Simulation summary

scalar-relativistic r2SCAN gives a free pair of neutral aluminum and lead atoms (lowest electronic state found, spin-unrestricted) a difference between the numbers of majority- and minority-spin electrons at 0.25 Å of 1, a difference between the numbers of majority- and minority-spin electrons at 0.3 Å of 1, a difference between the numbers of majority- and minority-spin electrons at 0.35 Å of 1, a difference between the numbers of majority- and minority-spin electrons at 0.4 Å of 1, a difference between the numbers of majority- and minority-spin electrons at 0.45 Å of 1 and a difference between the numbers of majority- and minority-spin electrons at 0.5 Å of 1.